[r2SCAN meta-GGA] GaN in P6_3mc, ordered alloy with magnesium at a site fraction x = 1/8 on the gallium sublattice, wurtzite structure, neutral Ga7MgN8 cell of symmetry P3m1, in tension along [0001], other stresses relaxed (remark: run without spin, though a magnetic state lies lower at the highest stress): d(Ga–N) of the most stretched bond at tensile strain ε = 12.5% = 2.231 Å, d(Ga–N) of the most stretched bond at tensile strain ε = 13.6% = 2.323 Å, d(Ga–N) of the most stretched bond at tensile strain ε = 15% = 2.420 Å